Computed values

Crystal; System; Method; Remark; Result
monoclinic (P21/c) HfO2 with Fe on 6.25% of the cation sites and compensating vacancies on 1.56% of the O sites; stress-free, one quasi-random Hf30Fe2O63 cell; HSE06 on r2SCAN+rVV10 geometries; not checked against measurements; "top of the occupied states relative to that of the polar Pca2_1 phase, anion-aligned -0.02 eV; CBO with respect to the polar Pca21 phase, aligned at the anions 0.02 eV"
low-density amorphous structure of InGaZnO4 at 5.24 grams per cubic centimetre; "O atom (bonded to 1 In and 2 Ga; 3.72 Å from the defect) at interstitial H (charge -1; as a hydroxyl; nearest metals Zn at 2.5 Å, In at 2.5 Å, In at 2.6 Å, Zn at 2.6 Å and In at 3.6 Å)"; DFT-r2SCAN; "such values missed their lab check; a learned potential made the glass; metals trap two of the electrons, and in HSE06 such forms are almost never as stable as charge +1; includes a lasting rearrangement of the glass"; "¹⁷O quadrupole coupling constant (C_Q) -5.38 MHz; EFG tensor asymmetry 0.82"